Computed values

TaSi2 (P6222), Sb on Ta's site, rich limits set by the pure elements or spontaneous vacancies, ignoring other compounds by r2SCAN meta-GGA (remark: not checked against measurements) => defect formation energy of dissolved Sb, Ta-rich chemical potentials, bulk Sb reference 6.49 eV, defect formation energy of dissolved Sb, Si-rich chemical potentials, bulk Sb reference 5.11 eV
cubic Au (gold) (Fm-3m, no. 225), substitutional Sb atom by PBEsol on r²SCAN geometries (remark: not checked against measurements) => dissolution energy of Sb, referenced to bulk Sb 0.14 eV
tetragonal TiAl3 (titanium trialuminide) (I4/mmm, no. 139), Ti-site Sb by PBEsol on r²SCAN geometries (remark: not checked against measurements) => heat of solution of antimony (references: bulk Sb and bulk Ti) 3.32 eV
hexagonal NbN (niobium nitride) (P-6m2, no. 187), Nb-site Na, rich limits from the elemental reference phases or the onset of spontaneous vacancy formation, neglecting secondary compound phases by PBEsol on r²SCAN geometries (remark: not checked against measurements; a structure wasn't relaxed in its final electronic state) => defect formation energy of dissolved Na, Nb-rich chemical potentials, bulk Na reference 3.84 eV, defect formation energy of dissolved Na, N-rich chemical potentials, bulk Na reference 1.18 eV
hexagonal MoC (molybdenum monocarbide) (P-6m2, no. 187), Mo-site Pt by PBEsol on r²SCAN geometries (remark: not checked against measurements) => heat of solution of platinum (references: bulk Pt and bulk Mo) 2.73 eV
Ti3SiC2 (P63/mmc), interstitial Sb by optB86b-vdW on r²SCAN geometries (remark: not checked against measurements; it pushes an atom of Si off its site) => dissolution energy of Sb, referenced to bulk Sb 1.57 eV
Ta5N6 (P63/mcm), interstitial Os by optB86b-vdW on r²SCAN geometries (remark: not checked against measurements) => dissolution energy of Os, referenced to bulk Os 5.32 eV
cubic TiC (titanium carbide) (Fm-3m, no. 225), Ti-site Rh, rich limits from the elemental reference phases or the onset of spontaneous vacancy formation, neglecting secondary compound phases by RPBE on r²SCAN geometries (remark: not checked against measurements) => defect formation energy of dissolved Rh, Ti-rich chemical potentials, bulk Rh reference 2.34 eV, defect formation energy of dissolved Rh, C-rich chemical potentials, bulk Rh reference 1.84 eV
orthorhombic RhSi (rhodium silicide) (Pnma, no. 62), Rh-site Re by PBEsol on r²SCAN geometries (remark: not checked against measurements) => heat of solution of rhenium (references: bulk Re and bulk Rh) 1.61 eV
cubic RuSi (ruthenium monosilicide) (Pm-3m, no. 221), Ru-site Ta by RPBE on r²SCAN geometries (remark: not checked against measurements) => heat of solution of tantalum (references: bulk Ta and bulk Ru) 1.77 eV
La interstitial in a-Ta39Al14N47, inserted into the largest voids, then relaxed, average over sites by r2SCAN meta-GGA (remark: not checked against measurements; a learned potential made the glass) => dissolution energy relative to bulk La 0.36 eV
a-GeS2, one HCl molecule, lowest-energy site in one cell, centered 3.56 Å from the nearest atom of the pristine glass, shortest contact H–S 2.33 Å by rev-vdW-DF2 on r²SCAN+rVV10 geometries (remark: not checked against measurements; a learned potential made the glass; for the intact gas, which may also react with the glass) => insertion energy (from the gas phase, negative when bound) -0.45 eV
tetragonal TaTiN2 (I4_1/amd, no. 141), Ta-site Ge, ordered alloy by RPBE on r²SCAN geometries (remark: not checked against measurements) => heat of solution of germanium (references: bulk Ge and bulk Ta) 3.73 eV
TaN (P-6m2), P trapped at a vacancy of N, P next to 6 Ta and 8 N, including the vacancy's formation, P taken from PH3 with release of H2, removed N referred to the pure element by RPBE on rescaled r²SCAN geometries (remark: not checked against measurements) => dissolution energy neglecting zero-point vibrations 2.71 eV, ZPE-corrected solution energy (ZPE from r2SCAN) 2.58 eV
trigonal W2C (ditungsten carbide) (P-31m, no. 162), W-site Ta by r2SCAN meta-GGA (remark: not checked against measurements) => heat of solution of tantalum (references: bulk Ta and bulk W) -1.18 eV
Co interstitial in a-As2Se3, charge q = +2, EF − E_VBM = Eg/2, mean of the per-cell minimum-energy sites by DD-PBE0 on r²SCAN geometries (remark: not checked against measurements; a learned potential made the glass; the guest binds to a flaw of the glass in some cells) => incorporation energy relative to an isolated Co atom -3.52 eV
an extra Rh atom in amorphous LaAlO3, charge +3, Fermi level at mid-gap, mean over cells' lowest sites by r2SCAN meta-GGA (remark: not checked against measurements; a learned potential made the glass) => dissolution energy relative to bulk Rh 3.57 eV, incorporation energy relative to an isolated Rh atom -1.84 eV
cubic NiAl (nickel monoaluminide) (Pm-3m, no. 221), Ni-site La by RPBE on r²SCAN geometries (remark: not checked against measurements; may not be converged with the cell's size) => heat of solution of lanthanum (references: bulk La and bulk Ni) 5.38 eV
hexagonal Ti (titanium) (P6_3/mmc, no. 194), P–vacancy complex, P coordination: 12 Ti, incl. E_f(vacancy), P source: PH3, H2 released by r²SCAN+rVV10 on rescaled r²SCAN geometries (remark: not checked against measurements) => dissolution energy neglecting zero-point vibrations -2.01 eV, ZPE-corrected solution energy (ZPE from r2SCAN) -2.22 eV
extra Ir atom in amorphous phosphosilicate with eight Si per P, charge q = +3, EF − E_VBM = Eg/2, mean of the per-cell minimum-energy sites by DD-PBE0 on r²SCAN geometries (remark: not checked against measurements; the glass is a bond-switching model) => incorporation energy relative to an isolated Ir atom 2.38 eV
trigonal Al3Ni2 (P-3m1, no. 164), Br at a vacancy trap on the Ni sublattice, Br coordinated by 7 Al, vacancy formation energy included, Br from HBr releasing H2, removed Ni referenced to elemental Ni by r²SCAN+rVV10 on rescaled r²SCAN geometries (remark: not checked against measurements) => dissolution energy neglecting zero-point vibrations 4.36 eV, ZPE-corrected solution energy (ZPE from r2SCAN) 4.36 eV
cubic NiSi2 (nickel disilicide) (Fm-3m, no. 225), W interstitial by RPBE on r²SCAN geometries (remark: not checked against measurements) => dissolution energy of W, referenced to bulk W 0.79 eV
Zn interstitial in a-Ru50Zr50, inserted into the largest voids, then relaxed, average over sites by RPBE on r²SCAN geometries (remark: not checked against measurements; a learned potential made the glass) => dissolution energy relative to bulk Zn -0.06 eV, solution energy at the saddle point of the lowest-barrier hop, relative to bulk Zn 0.71 eV
a-GeO2, one H2 molecule, lowest-energy site in one cell, centered 3.03 Å from the nearest atom of the pristine glass, shortest contact H–O 2.83 Å by r²SCAN+rVV10 (remark: not checked against measurements; a learned potential made the glass) => insertion energy (from the gas phase, negative when bound) -0.11 eV, ZPE term in the dissolution energy 0.06 eV
amorphous GeSe2, one H2 molecule, at one cell's lowest site, centred 3.4 Å from the nearest atom of the undisturbed glass, closest contact H to Se 3.24 Å by r²SCAN on r²SCAN+rVV10 geometries (remark: not checked against measurements; a learned potential made the glass) => insertion energy (from the gas phase, negative when bound) -0.02 eV
IrAl (Pm-3m), Na on Al's site by PBEsol on r²SCAN geometries (remark: not checked against measurements; may not be converged with the cell's size) => heat of solution of sodium (references: bulk Na and bulk Al) 2.08 eV
Au interstitial in a-Ti37Al27C36, inserted into the largest voids, then relaxed, average over sites by PBEsol on r²SCAN geometries (remark: not checked against measurements; a learned potential made the glass; an estimate, as the glass settled further at some sites) => dissolution energy relative to bulk Au -0.44 eV
amorphous SiO2 with one OH group to six Si, containing one interstitial Y atom, in the 0 charge state, mean over the most stable site of each cell by DD-PBE0 on r²SCAN geometries (remark: not checked against measurements; the glass is a bond-switching model) => incorporation energy relative to an isolated Y atom -5.06 eV
cubic RhAl (rhodium aluminide) (Pm-3m, no. 221), Al-site Mo, rich limits from the elemental reference phases or the onset of spontaneous vacancy formation, neglecting secondary compound phases by RPBE on r²SCAN geometries (remark: not checked against measurements) => defect formation energy of dissolved Mo, Rh-rich chemical potentials, bulk Mo reference 1.54 eV, defect formation energy of dissolved Mo, Al-rich chemical potentials, bulk Mo reference 3.12 eV
Ca interstitial in a-Zn2SiO4, in the 0 charge state, mean over the most stable site of each cell by PBEsol on r²SCAN geometries (remark: not checked against measurements; a learned potential made the glass; charge or spin leaves the guest in some cells; the glass settled further in some cells) => dissolution energy relative to bulk Ca -3.18 eV, incorporation energy relative to an isolated Ca atom -5.29 eV
Ni3Si (Pm-3m), Au on Ni's site by optB86b-vdW on r²SCAN geometries (remark: not checked against measurements) => heat of solution of gold (references: bulk Au and bulk Ni) 1.35 eV
cubic W (tungsten) (Pm-3n, no. 223), substitutional Cd atom, energetically preferred site among the inequivalent ones by optB86b-vdW on r²SCAN geometries (remark: not checked against measurements) => dissolution energy of Cd, referenced to bulk Cd 2.24 eV